formula, space group, method, theoretical energy gap [eV]
Sb2Se2Te, R-3m, HSE03, 0.31